DFT results

LC-ωPBE run on SiO2 layer on Si(110), Si dangling bond (backed by three Si, a centre of the Pb family) near the interface, 0.9 Å into the Si from interface 1, total charge 0, reaction: Si• + HCl → Si-Cl + H (remark: one path at one site in one model; the released atom ends up bonded, not free; not checked against measurements) finished: energy of the initial state with respect to the neutral dangling bond plus free HCl = 1.15 eV, apparent activation energy relative to the separated neutral dangling bond and gas-phase HCl = 1.52 eV, final-state energy on the reaction path, measured from the unreacted neutral dangling bond and isolated HCl = 0.11 eV, reaction energy at infinite separation of reactants and products = 0.69 eV